Simulation summary

## α-cristobalite SiO2(101) slab with single (Q3) silanols at a coverage of 4.9 nm⁻², C atom (in C4H15HfN2O3Si; bonded to 3 H and N; C-N 1.47 Å; one of 3 alike) of the adsorbed product of the step Hf-O-H* + SiH(NMe2)3 → Hf-O-SiH(NMe2)2* + HNMe2 (earlier: HfCl4 binds at O-H and loses Cl as HCl, then H2O replaces the grafted group's Cl with OH, releasing HCl (three times)), adsorbed at an areal density of 0.61/nm²
HSE06 ΔSCF on r2SCAN+rVV10 geometries results
remark: its lab check passed, but had no case like this; the product may have lower forms
C 1s XPS peak position on a binding-energy scale zeroed at the adsorbate-free surface's vacuum level and calibrated with one measured line: 291.79 eV